Computed values

reaction Ru(C2H5)Cp(CO)2* → RuCp(CO)2* + C2H5* on Ru(10-15) precovered with 11.8 H per nm², in-plane cell area 1.69 nm² | harmonic transition-state theory on optB88-vdW//rev-vdW-DF2 (remark: the same calculation in rev-vdW-DF2 missed its lab check on clean surfaces' barriers; may be too fast, as any rise to the separated fragments isn't counted) | log₁₀ of the forward rate constant kf (s⁻¹) at 200 °C: 7.4 | log₁₀ of the forward rate constant kf (s⁻¹) at 300 °C: 8.3 | log₁₀ of the forward rate constant kf (s⁻¹) at 400 °C: 8.9 | log10 of the reactive uptake coefficient at 300 °C, excluding site blocking by the layer: 0.0